Calculated properties

At the r2SCAN+rVV10 level, a freestanding (110)-oriented monoclinic ZrO₂ (P21/c) thin film with a thickness of 8 cation layers (with 3 HCl taken up on each face per 39 Å² cell) (remark: the same calculation in HSE06 missed its lab check; sensitive to the arrangement of H; the k-mesh can miss a band edge) shows an IE from the bulk valence band edge (two-face mean) of 8.84 eV. According to r2SCAN+rVV10, a free-standing (001) film of 11 cation layers cut from rutile (P42/mnm) SnO2 (bare) (remark: the same calculation in HSE06 missed its lab check; the k-mesh can miss a band edge) has an IE from the bulk valence band edge (two-face mean) of 6.60 eV. At the r2SCAN+rVV10 level, a free-standing (111) slab of polar orthorhombic (Pca21) HfO₂ with 5 cation layers (polar axis c, with 2 × (O replaced by NH) on each face per 45 Å² cell) (remark: not checked against measurements; sensitive to the arrangement of H; the k-mesh can miss a band edge) shows an ionization energy (IE) of the surface toward which the polarization points of 4.68 eV, an ionisation energy at the polarisation's negative face of 6.17 eV, an electron affinity χ of the positively poled surface of 1.37 eV, a depth of the conduction band minimum below the vacuum level of the negative polar face of 2.86 eV and a calculated E_gap (counting any surface states) of 3.31 eV. At the one-shot HSE06 on r2SCAN+rVV10 orbitals and geometries level, a free-standing (001) slab of polar orthorhombic (Pca21) Hf₀.₅Zr₀.₅O₂ with 6 cation layers (polar axis c, Hf and Zr in alternate planes, with 2 × (F⁻ added on the positive face and O replaced by F on the negative face) per 26 Å² cell, faces named by its polarization as cut) (remark: not checked against measurements; the film left that phase as it relaxed, and what it became depends on the search; the k-mesh can miss a band edge) shows an ionization energy (IE) of the surface toward which the polarization points of 8.40 eV, an ionisation energy at the polarisation's negative face of 8.39 eV, an electron affinity χ of the positively poled surface of 2.88 eV, a depth of the conduction band minimum below the vacuum level of the negative polar face of 2.87 eV and a calculated E_gap (counting any surface states) of 5.52 eV.